Calculated properties

## Zn3PbSi2Cl18, sheet
DFT-r2SCAN results
CBM depth below vacuum: 6.18 eV

## Sc$_3$Al$_2$N$_5$(001) slab (Immm), 15.2 Å film
SCAN results
remark: doubtful: it includes the strain energy of another functional's geometry
surface energy per unit area: 2.82 J/m2

## WAlN2 (P3m1), (11-20) surface, 9.0 Å film
DFT-PBE results
surface energy per unit area: 1.20 J/m2

## BiSb$_3$Sn$_4$O$_{14}$ (R$\bar{3}$m)
SevenNet-0 (machine-learned potential) results
elastic-constant Debye temperature T$_D$: 425.0 K

## InGa3As4 (P-43m), Cd substituting for Ga, 1 in 12
DFT-r2SCAN results
lattice constant a: 5.801 angstrom
mean distance between the dopant and its 4 nearest neighbours: 2.610 angstrom
change in cell volume per atom: 1.170 %

## BaCdSbF(100) slab (P4/nmm), 7.0 Å film
r²SCAN+D3(BJ) results
remark: doubtful: it includes the strain energy of another functional's geometry
surface energy per unit area: 0.71 J/m2

## rock-salt KF(001) slab, 5.4 Å film
PBE0@PBE results
ionization potential: 8.13 eV
experiment: KF (Fm-3m): ionisation energy = 10.44 eV (photoelectric threshold)

## Hf3SnO8 (Immm), Al substituting for Hf (site 1 of 2), 1 in 6
vdW-DF-cx results
remark: doubtful: the moment doesn't fit the electron count, so bands are partly filled on this k-mesh
total magnetic moment per cell: 0.656 μB
largest on-site spin moment: 0.126 μB